| formula | space group | case | method | lowest optical phonon frequency at Γ (imaginary shown as negative) [cm^-1] |
|---|---|---|---|---|
| GaAlSb2 | P-4m2 | at 4 GPa | PET-OMAD-S (machine-learned potential) | 47.45 |
| RuAl₂ | I4/mmm | under 5 GPa pressure | LDA | 271.1 |